Calculated properties

PtAl₂ (platinum dialuminide) (space group No. 225), Sᵢ defect, most stable site, S replaces Pt and kicks it off its lattice site, S bonded to 8 Al, displaced Pt off-lattice, S referenced to S₂ gas by r2SCAN+rVV10 on rescaled r2SCAN geometries (remark: not checked against measurements; the lowest interstitial has a host atom off its site, which may take a high barrier to reach; in the undisturbed crystal it would dissolve less, bind to vacancies much more strongly and perhaps move faster) → solution energy (without zero-point energy) -1.01 eV, solution energy (with zero-point energy from r2SCAN) -1.00 eV
SiHCl₃* → SiHCl₂* + Cl* on Si-terminated IrSi(011) (b < a < c) with 7.6 Si nm⁻² preadsorbed, lateral cell area: 1.57 nm² by optB88-vdW//rev-vdW-DF2 (remark: not checked against measurements; the surface itself rearranges; a pose with a barely broken bond is lower; an adsorbed state may be short-lived) → reaction energy (each species adsorbed separately) -1.02 eV